Simulation summary

Crystal, Space group, System, Method, Remark, Surface energy [J/m²]
Sc3Zn2Ga, P-3m1, "(11-20) surface, film thickness 7.0 Å", HSE12s, doubtful: it includes the strain energy of another functional's geometry, 1.41
Sr2MgIn2, P4/mbm, "(100) surface, film thickness 7.9 Å", DFT-r2SCAN, -, 0.64
Fe3Co2Ni3, P4mm, "(110) surface, film thickness 5.2 Å", EAM (force field), -, 1.80
CaNbBi2O8, Cmmm, "(010) surface, film thickness 7.1 Å", DFT-HSE06, doubtful: it includes the strain energy of another functional's geometry, 0.43
SrSnF6, Fm-3m, "(001) surface, film thickness 17.5 Å", r2SCAN+D3(BJ), -, 0.34
V8Mo, I4/mmm, "(100) surface, film thickness 8.9 Å", HISS, doubtful: it includes the strain energy of another functional's geometry, 2.70
Pt4CuSn, C2/m, "(010) surface, film thickness 9.4 Å", DFT-HSE06, doubtful: it includes the strain energy of another functional's geometry, 1.86
VCoGe, Pnma, "(010) surface, film thickness 3.6 Å", r2SCAN+rVV10, doubtful: it includes the strain energy of another functional's geometry, 2.37